We ran r2SCAN-D4//ωB97X-D3(BJ) on gaseous Nb(NtBu)Cl⁻ (quartet, anion of: (tert-butylimido)chloroniobium) (remark: the doublet is spin-contaminated, so the true gap may differ much; a ground state's spin is unsure) and found that its electronic energy difference E(doublet) − E(quartet) is 0.24 eV.